Calculated properties

cleavage of hydrogen from surface-bound N(CH₃)₂, with CH₃NCH₂ and H both staying adsorbed, on NiAl(100) terminated by aluminum by harmonic transition-state theory on r2SCAN+rVV10//rev-vdW-DF2 (remark: the same calculation in rev-vdW-DF2 missed its lab check on barriers; the barrier may be too low, as DFT didn't follow the whole path) => log10 k_fwd (s⁻¹) at 200 °C 5.0, log10 k_fwd (s⁻¹) at 300 °C 6.5, log10 k_fwd (s⁻¹) at 400 °C 7.5, log10(k_rev/s⁻¹) at 300 °C, per site at unit coverages 0.8